DFT results

1. CH3CH* + O* → CH3C* + OH* step on the (100) surface of Rh: harmonic transition-state theory on RPBE//rev-vdW-DF2 base-10 logarithm of the per-site forward rate constant in s⁻¹ at 200 °C and unit coverages 7.0, base-10 logarithm of the per-site forward rate constant in s⁻¹ at 300 °C and unit coverages 7.9, base-10 logarithm of the per-site forward rate constant in s⁻¹ at 400 °C and unit coverages 8.6, log10 k_b (s⁻¹ per site, unit coverages) at 300 °C 0.3
2. MoOF4* + B* → MoOF3* + BF* over Mo(110) at an B precoverage of 23.2 per nm², lateral cell area: 1.12 nm²: harmonic transition-state theory on r²SCAN+rVV10//rev-vdW-DF2 (remark: the same calculation in rev-vdW-DF2 missed its lab check on clean surfaces' barriers; the barrier may be too high, as the path starts above the reactants' lowest state; the barrier may be too low, as DFT didn't follow the whole path; DFT didn't follow the whole path; may be too fast, as any rise to the separated fragments isn't counted) base-10 logarithm of the per-site forward rate constant in s⁻¹ at 200 °C and unit coverages 2.0, base-10 logarithm of the per-site forward rate constant in s⁻¹ at 300 °C and unit coverages 3.9, base-10 logarithm of the per-site forward rate constant in s⁻¹ at 400 °C and unit coverages 5.3